r2SCAN molecular dynamics gives one impact of a neutral 25 eV He atom on pristine tungsten (100) surface (incident along the normal, on a line that passes 1.87 Å from W at the top and 0.60 Å from W 1.5 Å below the top, slab at 0 K) (remark: not checked against measurements; one trajectory, not a mean) an exit energy of the reflected He of 23.05 eV, a fraction of incident energy retained by the reflected He of 92.2 %, an off-normal exit angle of the reflected He projectile of 14 degrees and a deflection angle of the reflected He from its incoming direction of 166 degrees. r2SCAN molecular dynamics gives one impact of a neutral 12 eV He atom on bare (100) face of Si with tilted dimers in p(2×2) periodicity (incident along the normal, aimed at a point 0.1 Å from the middle of the widest gap between the top atoms, on a line that passes 2.00 Å from Si 1.4 Å below the top and 0.10 Å from Si 2.7 Å below the top, slab at 0 K) (remark: not checked against measurements; one trajectory, not a mean) an exit energy of the reflected He of 7.88 eV, a fraction of incident energy retained by the reflected He of 65.7 %, an off-normal exit angle of the reflected He projectile of 28 degrees and a deflection angle of the reflected He from its incoming direction of 152 degrees.